Computed values

compound  space group  system  theory  remark  result
AgAuBi2O4  C2/m  -  HSE06 hybrid DFT  -  calculated band gap 2.3 eV
Hf3TiS8  R-3m  -  DFT (PBEsol)  -  elastic Debye temperature 284.7 K
hexagonal Zn4LaBa  P6/mmm, #191  -  r2SCAN meta-GGA  doubtful  phonon-limited resistivity at 300 K 126 μΩ cm
hexagonal WTiS2Te2  P-6m2, #187  -  DFT-LDA  -  net moment 0.0 μB/atom
A15 tungsten  -  -0.5% uniaxial deformation along [110]  GFN1-xTB (tight binding)  without LO-TO splitting  top optical phonon 378 cm-1
cubic AlCoMn2  F-43m, #216  -1% uniaxial deformation along [001]  HSE06 hybrid DFT  -  largest spin moment on one atom 3.750 μB; energy relative to the unstrained cell 0.525 meV/atom; uniaxial stress, positive in tension -1.250 GPa
cubic AgPd3  Pm-3m, #221  -0.75% isotropic strain within the (001) plane  LAK  -  density of states within about 0.2 eV of the Fermi level 0.965 states/eV per atom
CrMoAu10  C2/m  -  HISS  -  calculated band gap 0.0 eV
BaTi2Ir2  I4/mmm  -  PBEsol+U  -  density of states within about 0.2 eV of the Fermi level 1.021 states/eV per atom
CrC  Fm-3m  -  DFT (PBEsol)  without LO-TO splitting  top optical phonon 487 cm-1
HfRhPtZn  I-4m2  -  r2SCAN meta-GGA  -  resistivity times mean free path, ρλ (in the basal plane) 45.06 10⁻¹⁶ Ω m²; resistivity times mean free path, ρλ (along c) 5.947 10⁻¹⁶ Ω m²
monoclinic ordered Sn0.25Ge0.25Si0.5O2  C2/m, #12  -  DFT (PBEsol)  -  static permittivity 13
orthorhombic Mn3FeB2  Fmm2, #42  -  optB88-vdW  -  calculated band gap 0.0 eV
monoclinic In2AgNiCu  Cm, #8  -  DFT (PBEsol)  -  lattice constant a 7.512 Å; lattice constant b 4.335 Å; lattice constant c 5.250 Å; density 8.931 g/cm³; mean distance to the nearest neighbour 2.564 Å; mean distance from Ag to its 11 nearest neighbours 2.825 Å
Rh2PtSn  P4/mmm  -  DFT (PBEsol)  without LO-TO splitting  top optical phonon 219 cm-1
orthorhombic AuPt  Pmmn, #59  -  r2SCAN meta-GGA  -  electron-phonon coupling constant λ 0.386; electrons' mean free path at 300 K 12.38 nm
orthorhombic zinc orthostannate  Cmmm, #65  -  PBE0  -  lowest optical phonon at the zone centre (negative if imaginary) 78.82 cm⁻¹
hexagonal AuLiBa2As2  P-6m2, #187  -2% isotropic strain within the (10-10) plane  PET-OMat-S (machine-learned potential)  without LO-TO splitting  top optical phonon 352 cm-1
Ba3Ti2S6  I4/mmm  -  PET-OMat-S (machine-learned potential)  without LO-TO splitting  top optical phonon 368 cm-1
tetragonal AlInMgS4  I-4, #82  -  DFT (PBEsol)  -  bulk modulus 35 GPa
orthorhombic NbHf3N4  Pmm2, #25  -  AM05  doubtful: it includes the strain energy of another functional's geometry  energy of formation -1.4 eV/atom
Ag2PbSnCl6  R3  -  DFT-LDA  -  elastic constant C44 5.72 GPa; highest zone-centre vibration of the computed cell 228.8 cm⁻¹; Poisson's ratio (Hill average) 0.428; longitudinal speed of sound in a polycrystal 2.660 km/s; transverse speed of sound in a polycrystal 0.946 km/s; elastic Debye temperature 109.4 K
AgRhS2  R3m  -  DFT-LDA  doubtful: it includes the strain energy of another functional's geometry  energy of formation -0.4 eV/atom
GaAl3N3P  Amm2  -1% uniaxial strain along [010]  DFT (PBEsol)  -  energy relative to the unstrained cell 0.866 meV/atom; uniaxial stress, positive in tension -2.151 GPa